Computed values

Within DFT (r2SCAN), Ba2Au2In [No. 15] is found to have a Ba 5p orbital occupancy per atom of 6.0, an occupied Ba 5p band center relative to the Fermi level of -14.17 eV, an Au 5d orbital occupancy per atom of 9.8, an occupied Au 5d band center relative to the Fermi level of -4.57 eV, an In 5s orbital occupancy per atom of 1.6 and an occupied In 5s band center relative to the Fermi level of -5.24 eV.